DFT (PBEsol) predicts that Ga<sub>4</sub>Al<sub>3</sub>P<sub>7</sub> (space group R3m, #160) has an average volume per atom of 20 Å³/atom.
DFT (PBE) predicts that Pd4C (space group Pm-3m) has an average volume per atom of 14 Å³/atom.